DFT results

[r2SCAN+rVV10 + harmonic transition-state theory on rescaled r2SCAN geometries and vibrations] N3Nb4 (space group #139), Cl interstitial migration, kick-out path with Cl replacing lattice N, slowest axis, lying in the (001) plane (remark: not checked against measurements; the small cell strains the saddle, raising its energy; a lower path may have been missed; most of the impurity would be trapped at vacancies, so a measured diffusivity would be lower): log₁₀ D (D in m²/s) at 100 °C = -62.4, log₁₀ D (D in m²/s) at 400 °C = -37.2, log₁₀ D (D in m²/s) at 800 °C = -25.5, apparent activation energy of the diffusion coefficient at 400 °C = 4.19 eV, log₁₀[D₀/(m² s⁻¹)] at 400 °C = -5.8
[r2SCAN + harmonic transition-state theory] an extra B atom in amorphous WSi2, mean over cells, no tunneling (remark: not checked against measurements; a site's energy may be too low, if the glass itself settled; the glass itself settled at a site, which makes this unsure; a most stable site has a host atom moved to another place, and a lower one may have been missed; for H in metallic glasses such barriers are mostly above the measured ones; a learned potential made the glass; may be off by several orders of magnitude): log10 diffusivity (m²/s, 25 °C) = -40.7, log10 diffusivity (m²/s, 100 °C) = -33.9, log10 diffusivity (m²/s, 400 °C) = -21.8